Simulation summary

VAl2S4 (#166)
functional: r²SCAN+rVV10
maximum local magnetic moment: 2.28 Bohr magnetons
E(lowest non-FM order) − E(FM): -112 meV per magnetic atom